Formula & Space group & System & Theory & Remark & Result \\
\hline
CdZn₂Te₃ & Imm2 & (010) surface, 13.2 Å thick film & bond-order (force field) & - & E_surf 0.71 J/m^2 \\
infinite-layer CaCuO₂ & - & Cd at the Cu position, 1 out of 8 & MS-PBEl & doubtful: it includes the strain energy of another functional's geometry & substitution energy E_sub 0.52 eV \\
Ba₂Au₃AgGa₄ & P-4m2 & neutral Ba vacancy, calculated in a cell of 30 atoms & PBEsol & - & DOS near EF (about ±0.4 eV) 0.524 states/eV per atom \\
InAl₂BP₄ & C2 & Ga at the B position, 1 out of 6 & HSE06 & - & theoretical largest spacing between adjacent energy levels near the Fermi level 1.345 eV; theoretical gap between the highest occupied and lowest unoccupied levels 1.345 eV \\
Sc9ZrAl2 & P4/mmm & Ga substituting for Al, 1 in 4 & r2SCAN+D3(BJ)-ATM+SOC & - & DOS near EF (about ±0.4 eV) 1.238 states/eV per atom \\
Ba2Al3 & P-1 & neutral Al vacancy (site 1 of 2), 30-atom cell & HSE12s & - & DOS near EF (about ±0.4 eV) 0.524 states/eV per atom \\
AgZn₄In & F-43m & neutral In vacancy, calculated in a cell of 24 atoms & r2SCAN+SOC & doubtful & DOS near EF (about ±0.4 eV) 0.290 states/eV per atom \\
WRh₃ & I4/mmm & (100) surface, 5.7 Å thick film & PBEsol & - & E_surf 3.22 J/m^2 \\
MgCu₅ & C2/m & (100) surface, 7.8 Å thick film & r2SCAN & - & workfunction 4.51 eV \\
Ti₂InN MAX phase & - & (10-10) surface, 7.9 Å thick film & r2SCAN & - & DOS near EF (about ±0.2 eV) 0.852 states/eV per atom \\
AuAgF₅ & C2/c & Cd at the Ag position, 1 out of 4 & HSE06+D3(BJ) & doubtful & theoretical largest spacing between adjacent energy levels near the Fermi level 2.294 eV \\
Ca₂GaAl & Cmcm & In at the Al position, 1 out of 8 & r2SCAN & - & unit cell dimension a 9.276 Å; b-axis length 7.669 Å; unit-cell parameter c 5.584 Å; average of the 4 shortest interatomic distances from the doping site 2.836 Å; relative variation of the volume per atom 1.021 % \\
Sn2Zr3Se8 & C2/m & (110) surface, 13.3 Å film & HSE06 & - & theoretical band gap 1.29 eV \\
Ca₉In₄ & I4/m & (101) surface, 4.9 Å thick film & HSE06 & - & DOS near EF (about ±0.2 eV) 0.368 states/eV per atom \\
ZrOTe & P4/nmm & - & LDA & doubtful: it includes the strain energy of another functional's geometry & heat of formation -2.37 eV atom⁻¹ \\
Ag5Te2Se & C2/c & (110) surface, 8.7 Å film & PBEsol & - & DOS near EF (about ±0.2 eV) 0.315 states/eV per atom \\